triclinic MnMg2TeO6 in P1, ferromagnetic alignment by PBEsol -> net magnetic moment μ 0.50 Bohr magnetons per atom
rhombohedral Al5In2P6As in R3m, under biaxial strain of -0.75% in the (11-20) plane by HSE06 -> theoretical energy band gap 1.88 eV